Simulation summary

Within EAM (force field), orthorhombic Ag3Au in #59 is found to have a V/N of 16.9 Å3/atom.
RuCoSi4 in P4/mmm was studied in GGA-PBEsol, where its lattice parameter along the a axis equals 3.729 Å, its lattice parameter c equals 5.849 Å, its calculated density equals 5.559 g/cm^3 and its mean nearest-neighbour distance equals 2.316 Å.